## Tc2SBr2Cl4 (10-1) (C2/m, no. 12)
r²SCAN+rVV10 results
surface energy: 0.19 J/m2

## TiCrMnC (112) (P4/nmm, no. 129)
r2SCAN results
surface energy: 2.22 J/m2

## V3Mn20C6 (101) (I4/mmm, no. 139)
r2SCAN results
surface energy: 1.73 J/m2

## ScNi2Pd4 (001) (Pmma, no. 51)
r2SCAN results
surface energy: 1.50 J/m2

## orthorhombic NdFeO3 (010)
r2SCAN results
surface energy: 1.24 J/m2

## LiH (F-43m), (210) surface
r2SCAN results
surface energy: 0.66 J/m2

## ScZrFe4 (111) (F-43m, no. 216)
r2SCAN results
surface energy: 2.26 J/m2

## Li5MgSbTe2 (11-20) (P3m1, no. 156)
r²SCAN+rVV10 results
surface energy: 0.54 J/m2

## ZnWN2 (10-12) (P63mc, no. 186)
r2SCAN results
surface energy: 2.32 J/m2

## Li2InGaSe4 (I-4), (100) surface
r²SCAN+rVV10 results
surface energy: 0.70 J/m2

## YNi2Pd4 (100) (Cmmm, no. 65)
PBEsol results
surface energy: 1.85 J/m2

## Cu2ZnFeAl3Te8 (104) (P-421m, no. 113)
r²SCAN+rVV10 results
surface energy: 0.53 J/m2